Formula	Symmetry	Case	Method	Result
A15 AuTa$_{3}$	-	-	vdW-DF-cx	density of electronic states g(E) within roughly 0.2 eV on either side of the Fermi level 1.459 states/eV per atom
scandia (Sc$_{2}$O$_{3}$)	C2/m, monoclinic	-3.6% strain along [001], no Poisson relaxation	DFT (PBEsol)	orientationally averaged effective hole mass (harmonic average) 2.236 m_0; strain-induced change in total energy 14.16 meV atom⁻¹; uniaxial stress (+ tensile, − compressive) -10.46 GPa
Li6BiAsO8	P2	-	DFT (PBEsol)	average distance from the Bi site to its 6 nearest neighbors 2.113 Å
Al$_{2}$NiCo	P2$_{1}$, monoclinic	uniaxially strained by -3% along [100]	EAM (force field)	cell volume per atom 11.6 A^3/atom